DFT results

crystal & space group & theory & Fermi-level DOS including spin-orbit effects [per eV per atom] & cohesive energy per atom with spin-orbit coupling (SOC) [eV per atom] \\
\hline
ZrTa2Nb6 & C2/m & r²SCAN & 1.36 & 6.49 \\
tetragonal Pt$_{5}$MgSi & P4/mmm & r²SCAN & 0.59 & 5.24 \\
Nb2PtAl3 & P63/mmc & r²SCAN & 0.23 & 5.54 \\
hexagonal Cr$_{6}$HfP$_{4}$ & P$\bar{6}$m2 & r²SCAN & 0.43 & 4.24 \\